DFT (PBE) predicts that AuNb₇ (space group Im-3m) (remark: doubtful: it includes the strain energy of another functional's geometry) has a mixing energy relative to Nb and Au in the Im-3m structure of -52.97 meV atom⁻¹.